Relaxed structures from a DFT study of Sb on P's site at the In core of the 30° Shockley partial in InP (F-43m)

They can include metastable forms and reference structures, such as a clean host or a free molecule. Learned potentials proposed many of the starting structures, and made any amorphous part.

The defect in the perfect supercell (In288P287Sb, charge +2), relaxed in r2SCAN:
576
Lattice="21.7031 -20.4618 0 21.7031 20.4618 0 0 0 16.707" pbc="T T T"
P 21.708 -17.898 0
In 24.118 -17.049 0.001
P 16.879 -14.488 0
P 24.114 -14.491 0
In 19.291 -13.639 0.001
In 26.525 -13.642 0.001
P 12.056 -11.08 -0.001
P 19.29 -11.08 0
P 26.521 -11.083 0.001
In 14.467 -10.23 0
In 21.701 -10.23 0.001
In 28.932 -10.233 0.003
P 14.467 -7.672 -0.001
P 21.7 -7.672 0
P 28.933 -7.674 0.001
In 9.645 -6.82 0
In 16.878 -6.821 0
In 24.11 -6.821 0
In 31.346 -6.825 0.006
P 9.647 -4.261 0
P 16.878 -4.262 -0.001
P 24.107 -4.262 -0.001
P 31.292 -4.262 0.029
P 38.64 -4.262 0.03
In 4.829 -3.409 0
In 12.058 -3.411 0
In 19.288 -3.412 0
In 26.516 -3.409 -0.001
P 4.826 -0.851 0
P 12.058 -0.852 0
P 19.291 -0.853 -0.001
P 26.522 -0.851 0
P 33.743 -0.803 0.026
P 41.006 -0.847 0
In 0.01 0.005 0.002
In 7.237 -0.001 0.001
In 14.469 -0.003 0
In 21.701 0 -0.001
In 28.932 0.003 0.003
In 36.175 0.001 0.005
P 7.235 2.557 0
P 14.47 2.556 0
P 21.702 2.559 -0.001
P 28.935 2.562 -0.001
P 36.172 2.563 0
In 9.646 3.405 0.001
In 16.881 3.404 0
In 24.113 3.412 0
In 38.584 3.416 0.001
P 9.644 5.963 0.001
P 16.883 5.962 0.001
P 24.114 5.97 -0.001
In 12.056 6.809 0.003
In 19.292 6.819 0.001
In 26.524 6.823 -0.001
In 33.758 6.823 0
P 12.057 9.368 0.002
P 19.293 9.378 0
P 26.526 9.381 -0.001
In 14.481 10.187 0.021
In 21.704 10.232 0
In 28.935 10.234 0
P 14.488 12.739 0.03
P 21.706 12.79 0
P 28.937 12.792 -0.001
In 24.117 13.643 0.001
P 24.123 16.201 0.001
In 19.338 17.055 0.02
In 33.663 -3.347 0.158
In 20.498 -17.05 2.089
P 20.496 -14.492 2.088
P 27.732 -14.492 2.089
In 15.673 -13.637 2.089
In 22.907 -13.641 2.089
P 15.673 -11.079 2.088
P 22.905 -11.083 2.089
P 30.142 -11.083 2.089
In 10.85 -10.229 2.088
In 18.084 -10.23 2.089
In 25.315 -10.232 2.09
P 10.851 -7.671 2.088
P 18.084 -7.672 2.088
P 25.314 -7.674 2.089
P 32.552 -7.675 2.092
In 13.262 -6.821 2.088
In 20.494 -6.821 2.088
In 27.724 -6.823 2.09
In 34.961 -6.826 2.091
P 6.033 -4.26 2.088
P 13.263 -4.262 2.087
P 20.492 -4.263 2.087
P 27.698 -4.264 2.099
P 34.968 -4.263 2.139
In 8.443 -3.41 2.089
In 15.672 -3.412 2.088
In 22.902 -3.41 2.088
In 30.097 -3.407 2.113
In 37.38 -3.404 2.089
P 8.442 -0.852 2.089
P 15.675 -0.853 2.088
P 22.905 -0.851 2.087
P 1.213 -0.849 2.09
P 30.135 -0.846 2.094
P 37.38 -0.847 2.091
In 3.623 0.003 2.09
In 10.853 -0.002 2.089
In 18.085 -0.003 2.088
In 25.315 0.001 2.088
In 32.536 0.037 2.11
In 39.795 0.002 2.088
P 3.62 2.561 2.089
P 10.853 2.556 2.09
P 18.087 2.555 2.088
P 25.318 2.56 2.087
P 32.546 2.589 2.096
P 39.789 2.561 2.088
In 6.031 3.411 2.09
In 13.264 3.404 2.09
In 20.497 3.41 2.088
In 27.728 3.414 2.088
In 34.965 3.416 2.089
P 13.265 5.962 2.091
P 20.498 5.968 2.088
P 27.73 5.972 2.087
P 34.965 5.974 2.088
In 8.44 6.819 2.089
In 15.68 6.8 2.096
In 22.908 6.822 2.088
In 30.139 6.826 2.087
P 15.687 9.355 2.106
P 22.91 9.38 2.088
P 30.142 9.384 2.087
In 10.851 10.225 2.089
In 18.091 10.228 2.091
In 25.32 10.232 2.088
P 18.091 12.788 2.09
P 25.322 12.791 2.088
In 20.503 13.639 2.091
In 27.732 13.644 2.088
P 20.527 16.198 2.105
In 22.931 17.054 2.096
P 21.704 -17.902 4.176
In 24.115 -17.051 4.177
P 16.878 -14.492 4.176
P 24.114 -14.492 4.177
In 19.29 -13.641 4.177
In 26.525 -13.641 4.178
P 12.056 -11.079 4.176
P 19.289 -11.083 4.177
P 26.525 -11.082 4.177
In 14.467 -10.229 4.177
In 21.7 -10.232 4.178
In 28.936 -10.231 4.178
P 14.467 -7.671 4.176
P 21.698 -7.673 4.177
P 28.934 -7.671 4.177
In 9.646 -6.82 4.176
In 16.877 -6.821 4.177
In 24.108 -6.821 4.178
In 31.344 -6.818 4.18
P 9.649 -4.261 4.176
P 16.876 -4.263 4.176
P 24.097 -4.263 4.18
P 31.34 -4.258 4.18
P 38.589 -4.262 4.176
In 4.833 -3.408 4.18
In 12.059 -3.411 4.177
In 19.286 -3.412 4.175
In 26.502 -3.407 4.186
In 33.752 -3.406 4.206
P 12.059 -0.852 4.177
P 19.29 -0.854 4.175
P 40.997 -0.851 4.177
P 4.828 -0.85 4.178
P 26.517 -0.849 4.178
P 33.754 -0.845 4.179
In 0.003 0.001 4.177
In 7.238 0.001 4.178
In 14.47 -0.003 4.177
In 21.699 0 4.176
In 28.926 0.007 4.18
In 36.167 0.002 4.179
P 7.237 2.56 4.177
P 14.471 2.555 4.178
P 21.702 2.559 4.175
P 28.931 2.565 4.178
P 36.17 2.561 4.177
In 9.647 3.41 4.178
In 16.883 3.401 4.179
In 24.112 3.412 4.175
In 31.338 3.428 4.184
In 38.582 3.411 4.177
P 9.647 5.969 4.177
P 16.887 5.958 4.183
P 24.114 5.97 4.175
P 31.344 5.984 4.178
In 12.059 6.818 4.178
In 19.294 6.818 4.178
In 26.524 6.824 4.175
In 33.758 6.825 4.177
P 12.059 9.378 4.178
P 19.296 9.377 4.179
P 26.526 9.382 4.175
In 14.471 10.226 4.18
In 21.707 10.23 4.179
In 28.935 10.236 4.175
P 14.472 12.786 4.177
P 21.708 12.788 4.179
P 28.938 12.793 4.175
In 16.883 13.64 4.177
In 24.119 13.641 4.178
P 24.128 16.2 4.183
In 19.297 17.052 4.179
In 20.497 -17.051 6.265
P 20.496 -14.492 6.265
P 27.732 -14.492 6.265
In 15.673 -13.64 6.265
In 22.908 -13.641 6.265
P 15.672 -11.082 6.264
P 22.907 -11.083 6.265
P 30.143 -11.082 6.265
In 10.85 -10.228 6.265
In 18.083 -10.231 6.265
In 25.318 -10.231 6.266
P 10.851 -7.67 6.265
P 18.082 -7.673 6.265
P 25.316 -7.672 6.265
P 32.554 -7.671 6.265
In 13.262 -6.82 6.265
In 20.492 -6.822 6.265
In 27.726 -6.82 6.266
In 34.968 -6.826 6.266
P 6.039 -4.261 6.265
P 13.263 -4.262 6.265
P 20.485 -4.264 6.265
P 27.72 -4.26 6.265
P 34.974 -4.266 6.265
In 8.447 -3.409 6.265
In 15.673 -3.412 6.265
In 22.892 -3.409 6.265
In 30.13 -3.407 6.266
In 37.383 -3.41 6.265
P 1.209 -0.85 6.265
P 8.444 -0.851 6.265
P 15.675 -0.854 6.265
P 22.902 -0.851 6.265
P 37.377 -0.851 6.264
P 30.136 -0.847 6.264
In 3.62 0.001 6.266
In 10.854 0 6.265
In 18.086 -0.006 6.266
In 25.311 0.004 6.265
In 32.546 0.01 6.264
In 39.789 0.001 6.265
P 3.619 2.56 6.265
P 10.854 2.559 6.265
P 18.09 2.551 6.265
P 25.315 2.562 6.264
P 32.549 2.568 6.264
P 39.789 2.56 6.264
In 6.03 3.411 6.266
In 13.265 3.408 6.266
In 20.498 3.409 6.265
In 27.724 3.417 6.265
In 34.962 3.414 6.265
P 13.265 5.967 6.265
P 20.5 5.967 6.265
P 27.728 5.975 6.264
P 34.964 5.972 6.264
In 8.44 6.821 6.266
In 15.677 6.816 6.266
In 22.91 6.82 6.265
In 30.136 6.834 6.264
P 15.679 9.375 6.266
P 22.913 9.378 6.265
P 30.14 9.39 6.264
In 10.851 10.231 6.266
In 18.089 10.23 6.266
In 25.322 10.232 6.265
P 18.089 12.789 6.265
P 25.324 12.79 6.265
In 20.501 13.641 6.266
In 27.734 13.643 6.265
P 20.504 16.2 6.265
In 22.915 17.053 6.265
P 24.097 -4.263 8.35
P 31.34 -4.258 8.35
In 26.502 -3.407 8.345
In 33.752 -3.405 8.326
P 33.754 -0.845 8.349
In 28.926 0.007 8.35
In 31.338 3.429 8.344
P 16.886 5.959 8.348
P 31.344 5.985 8.35
P 24.128 16.2 8.347
P 21.704 -17.902 8.353
In 24.115 -17.05 8.353
P 16.879 -14.492 8.353
P 24.114 -14.492 8.353
In 19.29 -13.641 8.353
In 26.525 -13.641 8.354
P 12.056 -11.079 8.353
P 19.289 -11.082 8.353
P 26.525 -11.082 8.353
In 14.467 -10.229 8.353
In 21.7 -10.232 8.353
In 28.936 -10.23 8.354
P 14.467 -7.671 8.353
P 21.698 -7.673 8.353
P 28.934 -7.671 8.353
In 9.646 -6.819 8.354
In 16.878 -6.821 8.354
In 24.108 -6.821 8.353
In 31.345 -6.818 8.352
P 9.649 -4.261 8.354
P 16.877 -4.263 8.354
P 38.589 -4.262 8.354
In 4.833 -3.408 8.351
In 12.059 -3.411 8.354
In 19.286 -3.412 8.356
P 12.059 -0.852 8.353
P 19.29 -0.854 8.354
P 40.997 -0.851 8.352
P 4.828 -0.85 8.352
P 26.517 -0.849 8.351
In 0.003 0.001 8.353
In 7.238 0.001 8.353
In 14.47 -0.003 8.354
In 21.7 0 8.355
In 36.167 0.002 8.351
P 7.237 2.56 8.353
P 14.471 2.556 8.353
P 21.702 2.559 8.354
P 28.931 2.565 8.351
P 36.17 2.561 8.352
In 9.648 3.41 8.353
In 16.883 3.402 8.352
In 24.112 3.412 8.355
In 38.582 3.411 8.353
P 9.647 5.969 8.353
P 24.114 5.97 8.354
In 12.059 6.818 8.353
In 19.294 6.818 8.353
In 26.524 6.824 8.354
In 33.758 6.825 8.352
P 12.059 9.378 8.353
P 19.296 9.377 8.352
P 26.526 9.382 8.354
In 14.471 10.227 8.352
In 21.707 10.23 8.353
In 28.936 10.236 8.355
P 14.472 12.786 8.354
P 21.708 12.788 8.351
P 28.938 12.793 8.354
In 16.883 13.641 8.354
In 24.119 13.642 8.353
In 19.298 17.052 8.352
In 20.498 -17.05 10.442
P 20.496 -14.491 10.441
P 27.732 -14.492 10.441
In 15.673 -13.637 10.441
In 22.908 -13.641 10.441
P 15.673 -11.079 10.441
P 22.905 -11.083 10.441
P 30.143 -11.083 10.442
In 10.85 -10.229 10.442
In 18.084 -10.229 10.441
In 25.316 -10.232 10.441
P 10.851 -7.671 10.442
P 18.084 -7.671 10.441
P 25.314 -7.674 10.441
P 32.552 -7.675 10.439
In 13.262 -6.82 10.442
In 20.494 -6.821 10.442
In 27.724 -6.823 10.441
In 34.961 -6.824 10.441
P 6.033 -4.26 10.441
P 13.263 -4.262 10.442
P 20.493 -4.263 10.442
P 27.698 -4.264 10.431
P 34.968 -4.262 10.391
In 8.443 -3.41 10.442
In 15.672 -3.411 10.443
In 22.902 -3.41 10.443
In 30.098 -3.407 10.419
In 37.38 -3.404 10.441
P 8.443 -0.852 10.441
P 15.675 -0.853 10.442
P 22.906 -0.851 10.442
P 1.214 -0.849 10.439
P 30.135 -0.846 10.434
P 37.38 -0.847 10.438
In 3.623 0.003 10.441
In 10.853 -0.002 10.442
In 18.085 -0.003 10.443
In 25.315 0.001 10.442
In 32.536 0.039 10.418
In 39.795 0.002 10.442
P 3.621 2.561 10.441
P 10.853 2.556 10.441
P 18.087 2.556 10.442
P 25.319 2.56 10.442
P 32.546 2.59 10.431
P 39.79 2.561 10.441
In 6.031 3.411 10.442
In 13.264 3.405 10.441
In 20.497 3.41 10.443
In 27.728 3.414 10.442
In 34.965 3.417 10.44
P 13.265 5.963 10.44
P 20.499 5.968 10.442
P 27.73 5.972 10.442
P 34.965 5.975 10.44
In 8.44 6.819 10.442
In 15.68 6.801 10.436
In 22.909 6.822 10.443
In 30.139 6.826 10.443
P 15.687 9.357 10.426
P 22.91 9.38 10.442
P 30.142 9.384 10.442
In 10.851 10.226 10.443
In 18.091 10.229 10.44
In 25.32 10.233 10.443
P 18.091 12.788 10.441
P 25.322 12.791 10.442
In 20.503 13.64 10.44
In 27.732 13.644 10.442
P 20.527 16.198 10.424
In 22.931 17.055 10.435
In 33.663 -3.345 12.374
P 21.708 -17.898 12.529
In 24.119 -17.049 12.529
P 16.879 -14.487 12.528
P 24.114 -14.491 12.529
In 19.291 -13.638 12.529
In 26.525 -13.642 12.53
P 12.056 -11.08 12.53
P 19.29 -11.08 12.529
P 26.522 -11.083 12.529
In 14.467 -10.23 12.53
In 21.701 -10.23 12.53
In 28.932 -10.233 12.529
P 14.467 -7.671 12.53
P 21.7 -7.672 12.53
P 28.933 -7.673 12.529
In 9.645 -6.82 12.53
In 16.878 -6.821 12.53
In 24.111 -6.82 12.53
In 31.347 -6.824 12.525
P 9.647 -4.261 12.53
P 16.878 -4.262 12.53
P 24.107 -4.262 12.531
P 31.293 -4.261 12.501
P 38.64 -4.261 12.499
In 4.829 -3.409 12.53
In 12.058 -3.411 12.531
In 19.288 -3.411 12.531
In 26.516 -3.409 12.532
P 4.826 -0.85 12.53
P 12.058 -0.852 12.53
P 19.291 -0.853 12.53
P 26.522 -0.851 12.53
P 33.742 -0.8 12.501
P 41.007 -0.846 12.529
In 0.011 0.005 12.528
In 7.237 -0.001 12.53
In 14.469 -0.002 12.531
In 21.701 0 12.531
In 28.932 0.003 12.526
In 36.174 0.002 12.525
P 7.235 2.557 12.53
P 14.47 2.556 12.53
P 21.703 2.559 12.53
P 28.935 2.562 12.529
P 36.172 2.563 12.528
In 9.646 3.405 12.53
In 16.881 3.404 12.531
In 24.113 3.412 12.53
In 31.344 3.418 12.531
In 38.584 3.416 12.528
P 9.645 5.964 12.53
P 16.883 5.963 12.529
P 24.114 5.97 12.53
P 31.346 5.976 12.53
In 12.057 6.81 12.529
In 19.293 6.819 12.53
In 26.524 6.823 12.531
In 33.759 6.823 12.53
P 12.057 9.368 12.529
P 19.294 9.378 12.53
P 26.526 9.381 12.53
In 14.48 10.189 12.512
In 21.704 10.232 12.531
In 28.936 10.234 12.53
P 14.488 12.742 12.502
P 21.706 12.79 12.53
P 28.938 12.792 12.53
In 16.887 13.638 12.534
In 24.117 13.643 12.53
P 24.123 16.201 12.529
In 19.338 17.055 12.51
In 20.512 -17.036 14.619
P 20.502 -14.48 14.618
P 27.724 -14.501 14.618
In 15.673 -13.639 14.618
In 22.913 -13.635 14.619
P 15.673 -11.081 14.618
P 22.909 -11.078 14.618
P 30.121 -11.105 14.619
In 10.85 -10.229 14.618
In 18.084 -10.23 14.619
In 25.319 -10.229 14.619
P 10.851 -7.671 14.618
P 18.084 -7.672 14.618
P 25.318 -7.67 14.618
P 32.519 -7.722 14.619
In 34.965 -7.02 14.621
In 13.262 -6.82 14.619
In 20.494 -6.821 14.619
In 27.729 -6.82 14.619
P 6.033 -4.261 14.618
P 13.263 -4.262 14.618
P 20.493 -4.263 14.618
P 27.725 -4.261 14.618
Sb 34.969 -4.26 14.618
In 8.443 -3.41 14.619
In 15.673 -3.411 14.619
In 22.902 -3.41 14.619
In 30.136 -3.403 14.619
In 37.567 -3.345 14.619
P 8.442 -0.852 14.618
P 15.675 -0.853 14.618
P 22.907 -0.851 14.618
P 1.21 -0.85 14.618
P 30.136 -0.847 14.618
P 37.413 -0.801 14.618
In 3.621 -0.001 14.619
In 10.853 -0.002 14.619
In 18.085 -0.003 14.619
In 25.317 0.001 14.619
In 32.545 0.003 14.618
In 39.821 0.037 14.618
P 3.616 2.557 14.618
P 10.852 2.557 14.619
P 18.087 2.555 14.618
P 25.319 2.56 14.618
P 32.552 2.564 14.617
P 39.803 2.588 14.618
In 6.027 3.404 14.619
In 13.264 3.405 14.619
In 20.497 3.41 14.619
In 27.729 3.412 14.618
In 34.965 3.413 14.618
P 13.264 5.964 14.619
P 20.498 5.969 14.618
P 27.73 5.971 14.618
P 34.965 5.971 14.618
In 8.431 6.802 14.619
In 15.677 6.809 14.619
In 22.908 6.821 14.619
In 30.14 6.826 14.618
P 15.677 9.368 14.619
P 22.909 9.38 14.618
P 30.142 9.384 14.618
In 10.827 10.187 14.62
In 18.087 10.226 14.619
In 25.32 10.233 14.619
P 18.092 12.787 14.619
P 25.321 12.791 14.618
In 20.504 13.644 14.619
In 27.732 13.643 14.619
P 20.511 16.203 14.618
In 22.921 17.053 14.619
In 31.344 3.418 16.705
P 31.346 5.976 16.705
In 16.887 13.637 16.705
